Simulation summary

Crystal; Space group; Case; Theory; Electron work function [eV]; experimental value
Tc2Al; I4/mmm; (105) surface; r2SCAN; 4.4; -
molybdenum zinc nitride (Mo₃Zn₂N); P4₁32; (310) facet; r2SCAN; 4.5; -
Ti2NbC; C2/m; (101) surface; r2SCAN; 3.6; -
C54 titanium disilicide (131) surface; Fddd; -; PBEsol; 4.2; TiSi2 (Fddd): work function 4 eV (approximate mid-value of reported values)
chromium oxide (Cr₆O₁₁); P1̄; (110) facet; r2SCAN; 5.7; -
lanthanum platinum silicide (LaPt₂Si₂); P4/nmm; (201) facet; r2SCAN; 3.4; -
dysprosium copper oxide (Dy₃CuO); Cmcm; (041) facet; r2SCAN; 3.2; -
intermetallic Sc₂GaSn₃ (114) surface; I4₁/amd; -; r2SCAN; 4.0; -
intermetallic MgPd₂Sn₂ (011̄1) surface; P3̄m1; -; r2SCAN; 4.2; -
intermetallic MgPdAu₄ (131̄) surface; C2/m; -; r2SCAN; 4.8; -
titanium nitride (Ti₃N₂); Immm; (011) facet; r2SCAN; 3.5; -
D022 VNi3; I4/mmm; (110) surface, no spin; r2SCAN; 4.6; -
hafnium iron germanide (HfFe₆Ge₆); P6/mmm; (0001) facet; r2SCAN; 5.1; -
Hf₅BSb₃ (112̄0) surface; P6₃/mcm; -; r2SCAN; 4.2; -
ScNbP; Pnma; (210) surface; r2SCAN; 3.8; -
vanadium iron silicide (VFe₃Si₂); C2/m; (001) facet; r2SCAN; 3.8; -
yttrium tantalum nitride (YTa₂N₄); Cmcm; (130) facet; r2SCAN; 2.4; -
intermetallic HoPt₄ (111) surface; Cmmm; -; r2SCAN; 4.3; -
TaWB; Cmcm; (150) surface; r2SCAN; 4.8; -
nickel rhodium germanide (NiRhGe); Pnma; (101) facet, no spin; r2SCAN+rVV10; 4.9; -
Pd5Ag4; I4/mmm; (100) surface; r2SCAN; 4.6; -
Sc2Ir3Al; Cmmm; (131) surface; r2SCAN; 4.3; -
La₃CS₂ (103) surface; Fddd; -; r2SCAN; 2.2; -
Zr₅Ge₂Te₄ (0001) surface; R3̄m; -; r2SCAN+D4; 5.3; -
palladium carbide (Pd₃C); R3̄c; (011̄2) facet; r2SCAN; 4.5; -
A15 Zr3Au; Pm-3n; (210) surface; r2SCAN; 3.7; -
Hf6ON2; P-31m; (0001) surface; r2SCAN; 4.4; -
Ce2Ni3ZnSi4; P-4m2; (112) surface; r2SCAN; 4.0; -
intermetallic MnFe₈ (21̄1̄3) surface; R3̄; -; r2SCAN; 4.7; -
intermetallic La₂UTc₂ (221) surface; C2/c; -; r2SCAN+rVV10; 3.3; -
intermetallic Nb₅Ga (110) surface; Cmmm; -; r2SCAN; 4.2; -
intermetallic Ca₂Pd₂Bi (100) surface; P4/mbm; -; r2SCAN; 2.9; -